Simulation summary

1. gas-phase dissociation V(SMe)4⁺ → V(SMe)3 + SMe⁺ (rearranged): ωB97M-V//ωB97X-D3(BJ) (remark: not checked against measurements; far from the other functionals; the double hybrid and the other functionals disagree) ΔE of dissociation at 0 K 2.59 eV
2. gas-phase dissociation Co(vtms)(CO)2(NO)⁺ → Co(vtms)(CO)2⁺ + NO, vtms: vinyltrimethylsilane: ωB97M-V//ωB97X-D3(BJ) (remark: not checked against measurements; far from the other functionals; spin-contaminated) ΔE of dissociation at 0 K 0.68 eV